{"formula": "bare (0001) surface of α-Al2O3", "case": "band of the Hf-Cl stretch of Cl bonded to Hf (mixed with the motion of the slab's own bonds; 2 modes per cell) at the reacting site before the step HfCl3* → HfCl2* + Cl* (earlier: HfCl4 dissociates at its bond to Cl), 1.4 nm² cell", "xc": "rev-vdW-DF2", "remark": "such values missed their lab check in r2SCAN+rVV10; other bonds also changed, which the equation doesn't show; less sure, as it couples to atoms that were held", "intensity-weighted band centre (harmonic) [1/cm]": 372}
{"formula": "a-HfO2 (6.7 OH/nm²)", "case": "band of the O-H stretch of hydrogen-bonded OH bonded to two Hf (one mode per cell) at the reacting site before the step O-H* + HfCl4 → O-HfCl3* + HCl, 1.2 nm² cell", "xc": "GGA-PBEsol", "remark": "such values missed their lab check in r2SCAN+rVV10; one small patch, and a learned potential made the glass", "band position (harmonic approximation) [1/cm]": 3331}
{"formula": "H-terminated Si(100)-(2×1) (one H per dimer atom)", "case": "band of the rock of CH3 bonded to C (mixed with the skeletal bend at Mo bonded to three N and Si; skeletal bend at C bonded to three C and N; the 4th highest in wavenumber of 5 such; one mode per cell) at the reacting site after the step Si-H* + Mo(NtBu)2(NMe2)2 → Si-Mo(NtBu)2(NMe2)* + HNMe2, 1.2 nm² cell", "xc": "rev-vdW-DF2", "remark": "the product may have lower forms", "band position (harmonic approximation) [1/cm]": 527}
{"formula": "α-cristobalite SiO2(101) with a single-silanol density of 4.9 nm⁻²", "case": "band of the O-H stretch of weakly hydrogen-bonded OH bonded to Si (the higher in wavenumber of 2 such; one mode per cell) at the reacting site after the step Zn-O-H* + HfCl4 → Zn-O-HfCl3* + HCl (earlier: ZnMe2 binds at O-H and loses Me as CH4, then H2O replaces the grafted group's Me with OH, releasing CH4), 1.6 nm² cell", "xc": "rev-vdW-DF2", "remark": "such values missed their lab check in r2SCAN+rVV10; the product may have lower forms", "band position (harmonic approximation) [1/cm]": 3646}
{"formula": "a-InGaZnO4 (6.9 OH/nm²)", "case": "band of the O-H stretch of weakly hydrogen-bonded OH bonded to two Zn (one mode per cell) at the reacting site before the step O-H* + O-MoO2Cl* → (O)2MoO2* + HCl (earlier: MoO2Cl2 binds at O-H and loses Cl as HCl), 1.2 nm² cell", "xc": "r2SCAN+rVV10", "remark": "such values missed their lab check in r2SCAN+rVV10; one small patch, and a learned potential made the glass", "band position (harmonic approximation) [1/cm]": 3728, "ω_harm (D in place of H) [1/cm]": 2715}
{"formula": "(2×2)-O/Ru(0001), 0.25 ML in hcp hollow sites", "case": "band of the skeletal bend at CH bonded to two C and Pt (mixed with the symmetric Pt-C stretch of CH3 bonded to Pt; the higher in wavenumber of 2 such; one mode per cell) at the reacting site after the step Pt(MeCp)Me3 → Pt(MeCp)Me2* + Me*, 1.0 nm² cell", "xc": "r2SCAN+rVV10", "remark": "such values missed their lab check in r2SCAN+rVV10; the product may have lower forms", "band position (harmonic approximation) [1/cm]": 560, "ω_harm (D in place of H) [1/cm]": 507}
{"formula": "(2×1) reconstruction of clean Ge(001)", "case": "band of the wag of PH2 bonded to Ge (one mode per cell) at the reacting site after the step PH3(g) → PH2* + H* (at the two atoms of one dimer (bare Ge and bare Ge)), 2.6 nm² cell", "xc": "GGA-PBEsol", "remark": "the product may have lower forms", "band position (harmonic approximation) [1/cm]": 603}
{"formula": "amorphous Si3N4 with 4.3 NH2 and 4.3 NH per nm²", "case": "band of the antisymmetric N-H stretch of hydrogen-bonded NH2 bonded to Si (one mode per cell) at the reacting site before the step N-H* + SiMe3(NMe2) → N-SiMe3* + HNMe2, 1.2 nm² cell", "xc": "rev-vdW-DF2", "remark": "such values missed their lab check in r2SCAN+rVV10; one small patch, and a learned potential made the glass", "band position (harmonic approximation) [1/cm]": 3533}
{"formula": "gallium(III) arsenide (GaAs)", "case": "boron–zinc complex (B_Ga–Zn_Ga), charge -1, Cs symmetry, local vibrational mode: the 2nd highest of 3", "xc": "RPBE at r2SCAN's lattice", "harmonic frequency calculated in the 64-atom host supercell with one k-point [1/cm]": 513}
{"formula": "4H-silicon carbide", "case": "carbon–fluorine complex (C_i–F_i), 4H polytype, charge -2, Cs symmetry, local vibrational mode: the only one found about its light atoms, mainly a stretch of C-C", "xc": "PBEsol at r2SCAN's lattice", "remark": "further local modes may be missing", "harmonic wavenumber ν̃ [1/cm]": 1278}
{"formula": "gallium(III) nitride (GaN)", "case": "boron–nitrogen complex (B_Ga–N_i), charge 0, Cs symmetry, local vibrational mode: the 8th highest of 10, in a phonon gap", "xc": "r²SCAN", "remark": "its lab check passed, but had no case like this", "harmonic wavenumber ν̃ [1/cm]": 462, "harmonic frequency ω with nitrogen-15 substituted for the defect's nitrogen-14 atom [1/cm]": 462, "harmonic vibrational frequency with the defect's ¹¹B replaced by ¹⁰B [1/cm]": 465, "ω_harm (¹⁴N → ¹⁵N at an N 1.36 Å from the defect N) [1/cm]": 455}
{"formula": "Cu2O", "sg": "Pn-3m", "case": "interstitial H, charge 0, D2d symmetry, further mode above the host's phonon bands: the only one, largest on an H with 4 Cu as neighbours", "xc": "r²SCAN", "harmonic wavenumber ν̃ [1/cm]": 661}